Computed values

crystal, case, theory, remark, result
clean Ru(0001), "reaction C8H20NSi* → CH2* + C7H18NSi* at a full inhibitor layer of butyl(dimethylamino)dimethylsilane (bound by SiMe2(nBu)(NMe2) → SiC8H20N* + ½ H2; 1.9 per nm²), lateral cell area: 1.57 nm²", transition-state theory on rev-vdW-DF2//r2SCAN+rVV10, r2SCAN+rVV10 missed its lab check on layers' densities and losses; with estimated vibrations, "Arrhenius activation energy of the forward reaction at 250 °C 0.25 eV; log10 of the forward reaction rate constant in s⁻¹, T = 250 °C 10.3; log10 of the forward turnover frequency in s⁻¹ at 250 °C, neglecting the reverse reaction 10.3"
OH-terminated amorphous HfO₂ (6.7 OH nm⁻²), "(cyclopentadienyl)trimethoxohafnium adsorbed on a full inhibitor layer of butanethiol (bound by BuSH + OH* → C4H9S* + H2O; 3.3 per nm²), lateral cell area: 1.19 nm²", transition-state theory on r2SCAN+rVV10, not checked against measurements; one patch of a glass that a learned potential made; with estimated vibrations, activation energy for molecular desorption from the Arrhenius equation at 250 °C 0.63 eV; log10 of the frequency factor for molecular desorption in s⁻¹ at 250 °C 18.3; log10 of the rate coefficient for molecular desorption in s⁻¹ at 150 °C 10.8; log10 of the rate coefficient for molecular desorption in s⁻¹ at 250 °C 12.2
"bare cubic TaN(100), distorted", "reaction BuSH → SBu* + H* (by S-H scission, with the H going to the surface's N; BuSH = butanethiol), 1.54 nm² cell", RPBE//r2SCAN+rVV10, r2SCAN+rVV10 missed its lab check on barriers; a structure isn't fully relaxed; its electronic state is in doubt; the ideal slab's distortion is peculiar to this cell, ΔE‡ (from the adsorbed state) 0.47 eV; TS energy relative to separated reactants 0.48 eV
bare TiN(100) surface, "reaction C2H5S* → C2H4 + SH* at a full inhibitor layer of diethyl disulfide (bound by Et2S2 → 2 C2H5S*; 2.8 per nm²), lateral cell area: 1.78 nm²", transition-state theory on rev-vdW-DF2//r2SCAN+rVV10, r2SCAN+rVV10 missed its lab check on layers' densities and losses; with estimated vibrations, "Arrhenius desorption energy E_des of the gaseous product, T = 250 °C 0.36 eV; log10 k in s⁻¹ for the product desorption step at 250 °C 11.2"
"SiO₂ (amorphous, 4.1 surface F per nm²)", "reaction MoOCl4 → MoOCl4* (with its Mo=O added across a bond of the surface's Si, which opens), lateral cell area: 1.45 nm²", r2SCAN+rVV10, this method missed its lab check on barriers; a higher saddle may lie on the way; one patch of a glass that a learned potential made; the slab has a lower form, ΔE‡ (from the adsorbed state) 1.31 eV; TS energy relative to separated reactants 0.62 eV
"NH₂/NH-terminated amorphous Si₃N₄ (4.3 NH₂/nm², 4.3 NH/nm²)", "tetrakis(dimethylamido)hafnium adsorbed on a full inhibitor layer of pinacolborane (bound by HBpin + H* → BC6H12O2* + H2; 1.7 per nm²), less one molecule per cell,, 1.16 nm² slab cell, gas phase at 10 Pa", transition-state theory on ωB97M-V//r2SCAN+rVV10, not checked against measurements; crowded by its periodic images; one patch of a glass that a learned potential made; the slab has a lower form; with estimated vibrations, "base-10 logarithm of the equilibrium fractional coverage of the intact adsorbate at 250 °C, without reactions -6.3"
OH-terminated amorphous Al₂O₃ (7.2 OH nm⁻²), "reaction [C6H5FN]* + MoCl5 → Cl* + [C6H5FN]MoCl4 at a full inhibitor layer of FC6H4NH2 (bound by FC6H4NH2 + OH* → C6H5NF* + H2O; 3.6 per nm²), lateral cell area: 1.11 nm²", optB88-vdW//r2SCAN+rVV10, "not checked against measurements; from a constrained structure, not a true saddle; one patch of a glass that a learned potential made; the constraint may raise the top; the slab has a lower form", TS energy relative to separated reactants 0.49 eV
"bare WC(0001), ending in W", "tricarbonyl(2,3-dimethylbutadiene)ruthenium adsorbed, 0.88 nm² cell", transition-state theory on rev-vdW-DF2//r2SCAN+rVV10, not checked against measurements, activation energy for molecular desorption from the Arrhenius equation at 250 °C 5.16 eV; log10 of the rate coefficient for molecular desorption in s⁻¹ at 150 °C -39.7; log10 of the rate coefficient for molecular desorption in s⁻¹ at 250 °C -28.0; log10 of the rate coefficient for molecular desorption in s⁻¹ at 350 °C -20.0; log10 of the rate coefficient for molecular desorption in s⁻¹ at 450 °C -14.3
clean Cu(111), "reaction Ru(PhEt)(Et-chd) → Ru(Et-chd)* + PhEt* (Ru(PhEt)(Et-chd) = (1-ethyl-1,4-cyclohexadiene)(ethylbenzene)ruthenium) at a full inhibitor layer of aniline (bound by aniline → C6H6N* + ½ H2; 5.4 per nm²), 1.48 nm² slab cell, gas phase at 10 Pa", transition-state theory on optB88-vdW//r2SCAN+rVV10, "not checked against measurements; a by-product's leaving isn't counted; a higher saddle may lie on the way; a surface atom is drawn up, over an unknown barrier; from a constrained structure, not a true saddle; the product can fall back, so it assumes a further step that takes 1 s; with estimated vibrations", "base-10 logarithm of the per-site net rate in s⁻¹ at 150 °C, assuming no competing reactions -26.8; base-10 logarithm of the per-site net rate in s⁻¹ at 250 °C, assuming no competing reactions -24.0; base-10 logarithm of the per-site net rate in s⁻¹ at 350 °C, assuming no competing reactions -22.1"
clean C54-TiSi₂(001) surface, "reaction C4H10O3P* + H2 → BuPO3H2 + H* at a full inhibitor layer of butylphosphonic acid (bound by BuPO3H2 → PC4H10O3* + H*; 3.8 per nm²), 1.57 nm² slab cell, gas phase at 10 Pa", transition-state theory on r2SCAN+rVV10, "this method missed its lab check on layers' densities and losses; may be too slow, as its settled product isn't used; the slab has a lower form", "Arrhenius desorption energy E_des of the gaseous product, T = 250 °C 3.04 eV; log10 of the prefactor of desorption of the gaseous product in s⁻¹ at 250 °C 20.4; log10 k in s⁻¹ for the product desorption step at 250 °C -8.8"
H/Ge(100)-(2×1) at one H per dimer atom, "reaction Ge-H* + Ru(EtCp)2 → Ge-Ru(EtCp)* + EtCpH (Ru(EtCp)2 = bis(ethylcyclopentadienyl)ruthenium), lateral cell area: 1.28 nm²", r2SCAN+rVV10, this method missed its lab check on barriers; a lower path may exist, ΔE‡ (from the adsorbed state) 1.50 eV; TS energy relative to separated reactants 0.84 eV
Cl/Si(100)-(2×1) at one Cl per dimer atom, "bis(cyclopentadienyl)ruthenium adsorbed, lateral cell area: 1.18 nm²", optB88-vdW//r2SCAN+rVV10, not checked against measurements, "adsorption energy for molecular (undissociated) adsorption, negative if favorable -0.68 eV"